Computed values

formula  symmetry  case  functional  remark  highest optical phonon frequency at Γ [cm^-1]
C6H14Fe2N4O4Se2  P-1  -  rVV10  without LO-TO splitting  3052
oxammite (C2H10N2O5)  -  8 GPa  HSE06+D3(BJ)  without LO-TO splitting  3380
KBaSb  P-62m  -  N12  without LO-TO splitting  148
Mo4TaN4  I4/m  -  GGA-PBEsol  without LO-TO splitting  578
NpP  Pm-3m  -  GGA-PBEsol  without LO-TO splitting  218
Ag3AsS3Te  R3m  -  PET-MAD-S 1.6 (machine-learned potential)  doubtful: it relaxed to a cell whose proportions differ from the given one's by over 8%; without LO-TO splitting  401
CoPdPt6Ni6  Cm  -  EAM (force field)  without LO-TO splitting  285
CuIn4  Im-3m  -  PET-OMat-S (machine-learned potential)  without LO-TO splitting  176
BaVMnP2  I-4m2  -  PET-OMat-S (machine-learned potential)  without LO-TO splitting  365
Nb2FeIr3  Cmmm  -  PET-OMat-S (machine-learned potential)  without LO-TO splitting  235
VSi2C3  Cm  -  SevenNet-l3i5 (machine-learned potential)  without LO-TO splitting  813
C3H6NSb  C2/c  1 GPa  rVV10  without LO-TO splitting  3102
HfRhIn5  P4/mmm  -  HSE  without LO-TO splitting  197
AlIrNiGa  F-43m  -  GGA-PBEsol  without LO-TO splitting  309
Ca3MgC4N8  R-3m  -  PET-MAD-S 1.6 (machine-learned potential)  without LO-TO splitting  2007
C9H6FeO8  P-1  -  PET-MAD-S 1.6+D3(BJ) (machine-learned potential)  without LO-TO splitting  3173
Pb3SnHgS5  R3m  -  PET-OMat-S (machine-learned potential)  without LO-TO splitting  229
IrNi  I4_1/amd  -  HISS  without LO-TO splitting  273
Si2GeSn  Pmm2  biaxially strained by +1.5% in the (001) plane  LDA  without LO-TO splitting  435
K2SiBr6  I4/m  -  PET-OMat-S+D3(BJ) (machine-learned potential)  without LO-TO splitting  339
Li4Sn2S5O  Cm  -  GGA-PBEsol  without LO-TO splitting  454
Cu2MgSiSSe3  Cm  -  GGA-PBEsol  without LO-TO splitting  458
K5AgO2Po  P4/mmm  -  PET-MAD-S 1.6 (machine-learned potential)  without LO-TO splitting  534
ZrTa2Ti3Sn3  Amm2  -  GGA-PBEsol  without LO-TO splitting  317
Li4RhAg3  R-3m  -  GGA-PBEsol  without LO-TO splitting  439
SnGe  P6_3mc  -  GFN1-xTB (tight binding)  without LO-TO splitting  235
CoCuAl  I4mm  -  GGA-PBEsol  without LO-TO splitting  329
LaPd3  P6_3/mmc  -  GGA-PBEsol  without LO-TO splitting  167
Ba3SeO6  R-3  -  GGA-PBEsol  without LO-TO splitting  682
Co2PdNi3  P2/m  -  MACE-MPA-0 (machine-learned potential)  without LO-TO splitting  273
BeCd2Te2Se  Cm  -  PET-MAD-S 1.6 (machine-learned potential)  without LO-TO splitting  478
Sc2Cu9Ga  P4/mmm  -  GGA-PBEsol  without LO-TO splitting  260